First-principles data

With DFT (r2SCAN), we obtain for S incorporated on the N sublattice (S_N) (site 4 of 4) in Zr8N7 (C2/m) (1 in 14) an average DOS within approximately ±0.4 eV of the Fermi level of 0.367 states/eV per atom.

With DFT (r2SCAN), we obtain for Zr incorporated on the Nb sublattice (Zr_Nb) in TaNb2MoCo8 (P-4m2) (1 in 4) an average DOS within approximately ±0.4 eV of the Fermi level of 1.440 states/eV per atom.

With LDA+SOC, we obtain for Ta3Pd2 (I4/mmm) an average DOS within approximately ±0.4 eV of the Fermi level of 0.754 states/eV per atom.

Calculations on a neutral Ti interstitial (Ti_i) in Zr2Ti3Al (P-62c) (36-atom cell) with DFT (LDA) yield an average DOS within approximately ±0.4 eV of the Fermi level of 1.164 states/eV per atom.

With WC, we obtain for Re incorporated on the Au sublattice (Re_Au) in NbAu2 (P6/mmm) (16.7% Re) an average DOS within approximately ±0.4 eV of the Fermi level of 0.821 states/eV per atom.

Calculations on Au incorporated on the Pd sublattice (Au_Pd) in BaPdRhGe2 (I-4m2) (1 in 5) with DFT (r2SCAN) yield an average DOS within approximately ±0.4 eV of the Fermi level of 0.606 states/eV per atom.

With DFT-PBEsol, we obtain for Cd incorporated on the Mg sublattice (Cd_Mg) in Mg2MoPd9 (P4/mmm) (1 in 8) an average DOS within approximately ±0.4 eV of the Fermi level of 0.783 states/eV per atom.

With HSEsol, we obtain for Cu incorporated on the Au sublattice (Cu_Au) in delta-AuSn (1 in 16) an average DOS within approximately ±0.4 eV of the Fermi level of 0.289 states/eV per atom.

With r2SCAN+rVV10, we obtain for Ti3Ni (Pm-3n) an average DOS within approximately ±0.4 eV of the Fermi level of 1.212 states/eV per atom.

Calculations on Y6BS5 (C2/m) with r2SCAN+SOC yield an average DOS within approximately ±0.4 eV of the Fermi level of 0.314 states/eV per atom.

With DFT (r2SCAN), we obtain for Cu2Ag3 (C2/m) (remark: doubtful: the k-mesh, or the interpolation on it, may be too coarse) an average DOS within approximately ±0.4 eV of the Fermi level of 0.271 states/eV per atom.

Calculations on neutral Sn on the Ge site (Sn_Ge) in ordered RuGe0.5Sn0.5 (P4/mmm) (32-atom cell) with DFT (r2SCAN) yield an average DOS within approximately ±0.4 eV of the Fermi level of 0.280 states/eV per atom.

With r2SCAN+rVV10, we obtain for Pd4AuZn5 (P4/mmm) an average DOS within approximately ±0.4 eV of the Fermi level of 0.262 states/eV per atom.

With vdW-DF2, we obtain for I incorporated on the Te sublattice (I_Te) in Cu2CdSnSe2Te2 (Fmm2) (1 in 8) (remark: doubtful: the average over energy may be far from the value at the Fermi level itself, and can even change the other way) an average DOS within approximately ±0.4 eV of the Fermi level of 0.198 states/eV per atom.

With BEEF-vdW, we obtain for VGa4 (Im-3m) an average DOS within approximately ±0.4 eV of the Fermi level of 0.784 states/eV per atom, a spin polarization near EF of -13.87 % and a max. atomic spin moment ms of 0.441 μ_B.

With DFT (r2SCAN), we obtain for Nb incorporated on the Mo sublattice (Nb_Mo) in MoNi2Si3 (R3m) (1 in 4) an average DOS within approximately ±0.4 eV of the Fermi level of 0.410 states/eV per atom.

Calculations on Ba4AgP (P2/m) with AM05 yield an average DOS within approximately ±0.4 eV of the Fermi level of 1.094 states/eV per atom.

With r2SCAN+D3(BJ)-ATM+SOC, we obtain for Mo incorporated on the Nb sublattice (Mo_Nb) (15-fold site) in Nb4Cu3 (Cmmm) (1 in 16) an average DOS within approximately ±0.4 eV of the Fermi level of 0.847 states/eV per atom.

With DFT-PBEsol, we obtain for O incorporated on the N sublattice (O_N) (site 2 of 3) in Nb2Mo2CN3 (P2/m) (1 in 12) an average DOS within approximately ±0.4 eV of the Fermi level of 0.325 states/eV per atom.

Calculations on Sr incorporated on the Mo sublattice (Sr_Mo) (site 1 of 2) in MoN (P63/mmc) (1 in 16) with r2SCAN+SOC yield an average DOS within approximately ±0.4 eV of the Fermi level of 0.373 states/eV per atom.

Calculations on neutral Ag on the Sb site (Ag_Sb) in Ba3AgSb2O9 (P-3m1) (45-atom cell) with DFT (LDA) (remark: doubtful: a missing or small moment may come from starting with too little spin, or none) yield an average DOS within approximately ±0.4 eV of the Fermi level of 0.387 states/eV per atom.

Calculations on Be substituting for Au in L12 AuCu3 (Pm-3m) (1 in 8) with hybrid DFT (HSE06) (remark: doubtful) yield an average DOS within approximately ±0.4 eV of the Fermi level of 0.238 states/eV per atom.

With MS2, we obtain for a neutral Ge vacancy (site 1 of 5) in SnGe9 (I-4m2) (30-atom cell) an average DOS within approximately ±0.4 eV of the Fermi level of 0.203 states/eV per atom.

Calculations on K incorporated on the Y sublattice (K_Y) in tetragonal YSi2 (10% K) with DFT (LDA) yield an average DOS within approximately ±0.4 eV of the Fermi level of 0.442 states/eV per atom.

Calculations on a neutral Ag-site vacancy (V_Ag) in BaSrPdAg (F-43m) (32-atom cell) with r2SCAN+SOC yield an average DOS within approximately ±0.4 eV of the Fermi level of 0.539 states/eV per atom.

With hybrid DFT (HSE06), we obtain for Ag incorporated on the Al sublattice (Ag_Al) (site 3 of 4) in NbMoCoAl9 (P312) (1 in 27) an average DOS within approximately ±0.4 eV of the Fermi level of 0.453 states/eV per atom.

Calculations on Hg incorporated on the Al sublattice (Hg_Al) (site 1 of 3) in Pt2NiAl3 (P-4m2) (1 in 12) with DFT (LDA) yield an average DOS within approximately ±0.4 eV of the Fermi level of 0.522 states/eV per atom.

With DFT (LDA), we obtain for Hf2IrAl8 (P4/mmm) an average DOS within approximately ±0.4 eV of the Fermi level of 0.366 states/eV per atom.

With hybrid DFT (HSE06), we obtain for a neutral Ba-site vacancy (V_Ba) in BaZnIn3 (I4mm) (25-atom cell) an average DOS within approximately ±0.4 eV of the Fermi level of 0.365 states/eV per atom.

Calculations on Zr6MnBi2 (P-62m) with vdW-DF-cx yield an average DOS within approximately ±0.4 eV of the Fermi level of 0.972 states/eV per atom, a spin polarization near EF of -0.03 % and a max. atomic spin moment ms of 0.315 μ_B.

With r2SCAN+SOC, we obtain for a neutral Y-site vacancy (V_Y) (11-fold site) in Y6Ga2Al (P-62m) (27-atom cell) an average DOS within approximately ±0.4 eV of the Fermi level of 1.035 states/eV per atom.

Calculations on Bi incorporated on the Sb sublattice (Bi_Sb) in SrCu2AsSb (P4/nmm) (1 in 8) with r2SCAN+SOC yield an average DOS within approximately ±0.4 eV of the Fermi level of 0.336 states/eV per atom.